DFT results

Task: estimate the r²SCAN result for a Zn atom (bonded to 4 O; 3.88 Å from the defect) at interstitial H (charge +1; as a hydroxyl; nearest metals In at 2.6 Å, In at 2.7 Å, Zn at 2.8 Å, Zn at 3.0 Å and In at 3.1 Å) in amorphous InGaZnO4 of low density (5.53 g/cm³) (remark: such values missed their lab check; a learned potential made the glass).
Answer: quadrupole coupling C_Q of ⁶⁷Zn 22.2 MHz and field-gradient asymmetry η 0.49